DFT results

Q: What does a tunnelling model on HSE06 with spin–orbit coupling give for substitutional As on Si site 1 (3 Ge and 1 Si neighbors) in layer 3 of the a-Ti0.50(Si,Ge)0.50/Si0.5Ge0.5 interface (sample 7)?
A: The log base 10 of the area-specific contact resistance in Ω cm² is -9.45.

Q: What does a tunnelling model on r²SCAN (our DFT code, unrelaxed) give for substitutional P on Si site 8 of plane 5, with 4 Si nearest neighbors, in wide sample 1 of an amorphous Ti0.50Si0.50 contact to Si?
A: The log base 10 of the area-specific contact resistance in Ω cm² is -9.51.

Task: estimate the a tunnelling model on HSE06 with spin–orbit coupling result for the P_Si point defect in layer 1 of Si0.5Ge0.5/a-Ti0.50(Si,Ge)0.50 interface sample 4 (site 1, coordination environment: 2 Ti, 1 Ge, 3 Si).
Answer: log base 10 of the area-specific contact resistance in Ω cm² -8.84

Task: estimate the a tunnelling model on r²SCAN (VASP, relaxed, spin orbit: False) result for interstitial In in the amorphous film of an a-Ti0.33(Si,Ge)0.67/Si0.5Ge0.5 contact (site 1, 1 Ge and 4 Si neighbors, sample 3).
Answer: log base 10 of the area-specific contact resistance in Ω cm² -8.69

Q: What does a tunnelling model on r²SCAN (VASP, relaxed) give for the Se-on-Si defect in atomic layer 1 (site 1, next to 4 Si atoms) of the Si/amorphous Ni0.50Si0.50 junction, sample 3?
A: The log base 10 of the area-specific contact resistance in Ω cm² is -9.37.

Task: estimate the a tunnelling model on r²SCAN (VASP, relaxed) result for the Si/amorphous Ni0.50Si0.50 interface (sample 4) with Sb in place of Si at site 2 of layer 1 (neighboring atoms: 2 Ni and 3 Si).
Answer: log base 10 of the area-specific contact resistance in Ω cm² -9.08

Q: What does a tunnelling model on HSE06 with spin–orbit coupling give for substitutional C on Ge site 24 (7 Ti neighbors) in the amorphous Ti0.50(Si,Ge)0.50 contact layer on Si0.5Ge0.5 (wide sample 6)?
A: The log base 10 of the area-specific contact resistance in Ω cm² is -8.67.

Q: What does a tunnelling model on r²SCAN (VASP, relaxed) give for the Sb-on-Si defect in atomic layer 3 (site 4, next to 4 Si atoms) of the Si/amorphous Ti0.50Si0.50 junction, sample 14?
A: The log base 10 of the area-specific contact resistance in Ω cm² is -9.33.

Task: estimate the a tunnelling model on HSE06 with spin–orbit coupling result for the Si/amorphous Hf0.50Si0.50 interface (sample 4) with S in place of Si at site 3 of layer 1 (neighboring atoms: 1 Hf and 4 Si).
Answer: log base 10 of the area-specific contact resistance in Ω cm² -9.14

Task: estimate the a tunnelling model on r²SCAN (VASP, unrelaxed) result for sample 6 of the Si/amorphous Ti0.50Si0.50 junction with Si replaced by Se at site 4 of the film (neighbour shell of 6 Ti and 1 Si).
Answer: log base 10 of the area-specific contact resistance in Ω cm² -9.37

Task: estimate the a tunnelling model on r²SCAN (our DFT code, unrelaxed) result for the Ga_Si defect with 1 Ti and 4 Si in its coordination shell at site 1 in plane 2 of the Si/a-Ti0.50Si0.50 junction (wide sample 1).
Answer: log base 10 of the area-specific contact resistance in Ω cm² -8.68

Task: estimate the a tunnelling model on HSE06 with spin–orbit coupling result for Sb for Ge in the film (site 5, with 2 Ti, 2 Ge and 2 Si as neighbours) at a contact of amorphous Ti0.50(Si,Ge)0.50 on Si0.5Ge0.5, wide sample 9.
Answer: log base 10 of the area-specific contact resistance in Ω cm² -8.59